Computed values

crystal & case & theory & remark & change in the electron barrier on polarization switching (pointing away from the electrode minus toward it) [eV] & effective screening length [Å] \\
\hline
MFM capacitor at 0 V (ferroelectric: Pca21 Hf0.5Zr0.5O2 (111), both electrodes: Pt (111)) & 6 cation planes thick, ordered alloy, fcc Pt strained to fit the film, abrupt single-domain model, polarization counted from cubic fluorite, with 1/2 N added for each outermost cation at its top interface, at the bottom electrode & r2SCAN+rVV10 & this method missed its lab check; an electrode reconstructed; includes any change in the interface's bonding & -0.02 & -0.003 \\